compound, symmetry, system, method, remark, result
Mg3S2Se, #71, -, r2SCAN meta-GGA, -, static dielectric constant ε0 16.1
NbAu3, Pmmn, -, HSE06 hybrid DFT, -, volume per atom 17.2 Å³/atom
SrInAlTe4, P4/nbm, -, r2SCAN meta-GGA, -, unit cell dimension a 8.430 Å; unit-cell parameter c 7.053 Å; theoretical density 4.902 g/cm3; average nearest-neighbor distance 2.795 Å; average nearest-neighbor distance around Te (CN = 2) 2.731 Å
Zr6CSb, #148, -, GGA-PBEsol, -, compression modulus 111 GPa
ZrSnSSe3, #8, -, r²SCAN+D3(BJ), without LO-TO splitting, ω_max(Γ) 311 cm⁻¹
Ca2SnGeS4, #10, cell parameters taken from Ca2SnGeSe4, B3LYP, without LO-TO splitting, ω_max(Γ) 229 cm⁻¹
LiAlH2, Cmcm, -, HSE06 hybrid DFT, -, volume per atom 13.4 Å³/atom
stannite Cu2CdSnSe4, I-42m, +1.5% uniaxial strain along [001], PET-MAD-S 1.6 (machine-learned potential), -, frequency of the lowest Γ-point optical mode (negative values denote imaginary frequencies) 51.64 cm⁻¹